Computed values

1. TlTaTe2 [P-6m2]: r²SCAN volume 28 Å³/atom